Simulation summary

Q: What does DFT (LDA) give for HfS (space group P6$_3$mc)?
A: The computed band gap is 0.00 eV.